compound	system	method	remark	result
Zr(C₂H₅)Br₃ on Al-terminated D0₂₃-ZrAl₃(110)	-	rev-vdW-DF2	this method missed its lab check	formation energy (against Zr(s), HBr(g), CH4(g) and H2(g)) -5.24 eV
NH₂NH* on Ru(101̄5) at an acac precoverage of 1.8 nm⁻²	1.69 nm² cell, acac: acetylacetonate	rev-vdW-DF2	this method missed its lab check on clean surfaces	formation energy (against NH3(g) and H2(g)) -0.19 eV
CH₃O on the (110) surface of molybdenum precovered with 4.5 N(CH₃)₂ species per nm²	lateral cell area: 1.12 nm²	RPBE//rev-vdW-DF2	the same calculation in rev-vdW-DF2 missed its lab check on clean surfaces; the layer rearranges into a higher form than its reference, and a lower one may exist	formation energy (against CH4(g), H2O(g) and H2(g)) 1.13 eV; change in adsorption energy from the clean surface (positive if weaker) 0.83 eV
Rh(EtCp)(cyclo[CCH₂CH₂CHCHCH₂CH₂CH]) adsorbed on Rh(100)	-	rev-vdW-DF2	this method missed its lab check; an adsorbate's ring lies on the surface, and has nearly left its metal; some starts fell apart, so it may be short-lived	formation energy (against Rh(s), CH4(g) and H2(g)) 11.41 eV
F dopant at the O site of amorphous In-Ga-O with cation ratio In:Ga = 1:1	O site, d(O–Ga) = 1.90, 1.92 Å and d(O–In) = 2.24 Å in the pristine structure, EF = E_CBM, chemical potentials from ½F₂ and ½O₂	DFT-HSE06	a learned potential made the glass; not checked against measurements; one site in one model; may include the glass's own relaxation	formation energy (charge +1) -0.93 eV
SiCl/WSi₂(112) adsorption system (tetragonal phase, Si-terminated, 14.5 Si/nm² preadsorbed)	lateral cell area: 1.24 nm²	optB88-vdW//rev-vdW-DF2	the same calculation in rev-vdW-DF2 missed its lab check on clean surfaces; the surface itself rearranges; the layer rearranges into a lower form than its reference; the search may have missed a lower arrangement of the layer	formation energy (against SiH4(g), HCl(g) and H2(g)) -1.56 eV; change in adsorption energy from the clean surface (positive if weaker) -0.48 eV
Ti(CH3NCH2)(N(CH3)2)2Cp adsorbed on Si/Ti-terminated C54-TiSi2(131) (axes a < b < c)	-	optB88-vdW//rev-vdW-DF2	the same calculation in rev-vdW-DF2 missed its lab check; a bond is so stretched that an adsorbate may be little more than its pieces	formation energy (against Ti(s), CH4(g), NH3(g) and H2(g)) 6.74 eV